Simulation summary

## GaInO3 [Cm]
PBE results
density: 6.162 g/cm³
mean distance to the nearest neighbour: 1.977 Å
lattice constant a: 12.53 Å
lattice constant b: 3.226 Å
lattice constant c: 6.445 Å
β of the conventional cell: 105.8 °